tin disulfide, 2D sheet, two layers, parallel, S over S; LDA; IP: 6.79 eV
ordered InSe0.5S0.5, 2D sheet; r2SCAN+rVV10 (remark: doubtful); IP: 6.58 eV
Sb2SeTe2, 2D sheet, two layers, turned 180°, Se over Sb; HSE06 (remark: doubtful); IP: 4.61 eV
CaCl2, sheet, two layers, turned 180°, Cl over Cl; PBE+D3(BJ); IP: 8.07 eV